| formula | system | functional | remark | ¹⁷O NMR quadrupolar coupling parameter C_Q [MHz] | quadrupole asymmetry parameter η |
|---|---|---|---|---|---|
| amorphous InGaZnO<sub>4</sub> | O atom (bonded to 3 In and 1 Ga; 3.30 Å from the defect) at interstitial H (charge +1; as a hydroxyl; nearest metals In at 2.5 Å, In at 2.7 Å, Ga at 2.7 Å, Ga at 2.9 Å and In at 3.1 Å) | DFT (r2SCAN) | such values missed their lab check; a learned potential made the glass | 2.72 | 0.57 |